Crystal, Space group, Functional, Result
Mg2NiPdGe2, "Ibam, no. 72", r2SCAN meta-GGA, plasma frequency 4.96 eV; rms Fermi velocity 5.54 ×10⁵ m/s; resistivity times mean free path 11.5 ×10⁻¹⁶ Ω m²; lowest plasma frequency 4.65 eV; highest plasma frequency 5.13 eV; resistivity times mean free path along best axis 10.3 ×10⁻¹⁶ Ω m²
Ta2Co3Ga, "P63/mmc, no. 194", r2SCAN meta-GGA, interband ε2 (0.5 eV) 80; interband ε2 (0.75 eV) 52; interband ε2 (1 eV) 35; interband ε2 (1.25 eV) 42; interband ε2 (1.5 eV) 34; interband ε2 (2 eV) 23